DFT results

SrLaAu₃ (Cmcm) by PET-MAD-S 1.6 (machine-learned potential) -> energy of formation -0.83 eV/atom
K3InF4 (R3m) by DFT-PBEsol -> volume 19.5 Å³/atom
Mn₂IrN (P-6m2), (11-20) facet, t_film = 9.2 Å by DFT-r2SCAN (remark: doubtful: the cells may be in different spin or electronic states, so their differences needn't come from the stated change) -> mean distance to the nearest neighbour 2.106 Å, distance between the film's outermost nuclei 8.178 Å, shortest distance between two atoms 1.934 Å
Nb₆Mo₅Rh (C2/m), neutral Nb-site vacancy (VNb) (next to 6 Mo and 2 Rh), cell size N_atoms = 24 by r2SCAN+SOC -> density of states within about 0.4 eV of the Fermi level 0.755 states/eV per atom
WS₂O (P4/mmm) by vdW-DF-C09 -> density of states within about 0.4 eV of the Fermi level 0.319 states/eV per atom, shear modulus (Hill average) 63.35 GPa, Young's modulus (Hill average) 165.0 GPa, Poisson's ratio (Hill average) 0.302, longitudinal speed of sound in a polycrystal 6.507 km/s, transverse speed of sound in a polycrystal 3.462 km/s
Sc4Y4As4Bi3Sb (R3m) by DFT-HSE06 -> calculated band gap 0.00 eV
Cu₃AlS₄ (I-42m) by DFT-r2SCAN -> density of states within about 0.4 eV of the Fermi level 0.615 states/eV per atom
ScCoSn₄ (Fmmm), Rh replacing Co (RhCo), 1 out of 4 by DFT-r2SCAN -> lattice constant c 12.75 Å, mean distance from the doped site to its 8 nearest neighbours 2.778 Å, change in volume per atom 1.090 %
FeTi₂O₅ (ferrous dititanate) (P-1) by CAM-B3LYP (remark: doubtful) -> calculated widest gap near the Fermi level 4.865 eV
La3TiAlS7 (P63), Cl substituting for S (site 3 of 3), 1 in 14 by DFT-HSE06 (remark: doubtful: the cells may be in different spin or electronic states, so their differences needn't come from the stated change) -> density of states within about 0.4 eV of the Fermi level 0.025 states/eV per atom
HgZnO₂ (I-42d), (110) facet, t_film = 3.5 Å by DFT-HSE06 -> calculated band gap 3.17 eV
GeO₂ (germanium oxide) (I4/m), vanadium replacing Ge, dopant: V, 12.5% by DFT-r2SCAN -> net spin moment of the cell 1 μB, largest spin moment on one atom 0.841 μB
MgMnSi (P4/nmm) by DFT-r2SCAN (remark: doubtful) -> shear modulus (Hill average) 58.57 GPa, Young's modulus (Hill average) 139.2 GPa, elastic constant C11 140.0 GPa, elastic constant C12 34.55 GPa, elastic constant C13 38.51 GPa, elastic constant C33 170.2 GPa
Pd₅CuSn₂ (Pbam), neutral N interstitial defect (Nᵢ), relative to the pure elements, supercell of 32 atoms by PET-MAD-S 1.6 (machine-learned potential) -> defect formation energy 2.75 eV
Ir₃PtAl₄ (P4/mmm), (110) facet, t_film = 6.2 Å by HISS -> work function 4.98 eV
YAgS₂ (P3m1) by DFT-HSE06 -> shear modulus (Hill average) 20.00 GPa, Young's modulus (Hill average) 54.21 GPa, elastic constant C11 108.7 GPa, elastic constant C12 42.38 GPa, elastic constant C13 42.14 GPa, elastic constant C33 91.94 GPa